Computed values

Q: What does HSE06 hybrid DFT give for C on O's site in monoclinic HfO2 (P21/c) (on the O site with 4 Hf neighbours at a mean 2.20 Å, net spin 1 μB at charge +1 and 0 μB at charge 0, in a metastable form at charge +1) (remark: one charge is never the lowest (negative U); such energies were too low in their lab check)?
A: The vertical emission energy if radiative (electron capture at charge +1) is 1.68 eV and the vertical photoionization energy (electron release from charge 0) is 4.09 eV.